1. LaCd₃Al₂ (P6/mmm, hexagonal): GAM (remark: without LO-TO splitting) highest zone-center phonon frequency 314 cm⁻¹
2. YCo₄Ga (F4̄3m, cubic), -3% uniaxial deformation along [001]: HSE06 (remark: without LO-TO splitting) highest zone-center phonon frequency 307 cm⁻¹
3. Pd4ZnGaP (P4/mmm): PBEsol (remark: without LO-TO splitting) highest zone-center phonon frequency 308 cm⁻¹
4. rubidium niobate (RbNbO₃) (R3m, rhombohedral), lattice fixed to that of KNbO₃: r²SCAN (remark: without LO-TO splitting) highest zone-center phonon frequency 580 cm⁻¹
5. ordered Ge₀.₁₂₅Si₀.₈₇₅C (R3m, rhombohedral): r²SCAN (remark: without LO-TO splitting) highest zone-center phonon frequency 955 cm⁻¹
6. Ga₂BAs₃ (Imm2, orthorhombic), lattice fixed to that of Ga₂BP₃: r²SCAN (remark: without LO-TO splitting) highest zone-center phonon frequency 703 cm⁻¹
7. NaInH₄ (Cmcm, orthorhombic): GAM (remark: doubtful: it relaxed to a cell whose proportions differ from the given one's by over 8%; without LO-TO splitting) highest zone-center phonon frequency 1654 cm⁻¹
8. Sc2InYN4 (P4mm): PET-OMAD-S+D3(BJ) (machine-learned potential) (remark: without LO-TO splitting) highest zone-center phonon frequency 622 cm⁻¹